Q: What does r2SCAN+rVV10 give for AsCuGeTe (Pmn2_1) (elements: metals)?
A: The minimum site-exchange energy of two unlike atoms is 0.68 eV.

Q: What does HSE06 give for CuLuS3Sr (Cmcm)?
A: The minimum site-exchange energy of two unlike atoms is 1.93 eV.

Q: What does r²SCAN give for Co7Fe3 (P4/mmm) (elements: metals)?
A: The minimum site-exchange energy of two unlike atoms is -0.05 eV.

Task: estimate the r²SCAN result for Co2Fe2Ge (R-3m).
Answer: minimum site-exchange energy of two unlike atoms 0.33 eV

Q: What does r²SCAN give for Cu6MgS6 (R-3m)?
A: The minimum site-exchange energy of two unlike atoms is 0.51 eV.

Task: estimate the r²SCAN result for h-ZrRuP (P-62m).
Answer: minimum site-exchange energy of two unlike atoms 3.13 eV

Q: What does r²SCAN give for cubic Cu5Lu?
A: The minimum site-exchange energy of two unlike atoms is 2.03 eV.

Q: What does r²SCAN give for LiRh3 (Imm2)?
A: The minimum site-exchange energy of two unlike atoms is 0.92 eV.

Q: What does r²SCAN give for Ag4Ba4Si2Te9 (Pbam) (remark: another defect is cheaper)?
A: The minimum site-exchange energy of two unlike atoms is 2.03 eV.

Task: estimate the r2SCAN+rVV10 result for LaTe2Tl (R-3m) (elements: metals).
Answer: minimum site-exchange energy of two unlike atoms 0.96 eV

Task: estimate the r²SCAN result for La2Cu2In (P4/mbm).
Answer: minimum site-exchange energy of two unlike atoms 1.37 eV

Task: estimate the r²SCAN result for TiGe (Pnma).
Answer: minimum site-exchange energy of two unlike atoms 4.43 eV

Task: estimate the r²SCAN result for Se4SiZn2 (I-42m).
Answer: minimum site-exchange energy of two unlike atoms 1.58 eV

Task: estimate the HSE06 result for zircon-type scandium vanadate (I4_1/amd) (elements: metals).
Answer: minimum site-exchange energy of two unlike atoms 5.42 eV

Task: estimate the LDA result for BaN2Zr (P4/nmm) (elements: metals).
Answer: minimum site-exchange energy of two unlike atoms 2.64 eV

Q: What does r²SCAN give for SrMnSbF (P4/nmm) (elements: metals)?
A: The minimum site-exchange energy of two unlike atoms is 5.10 eV.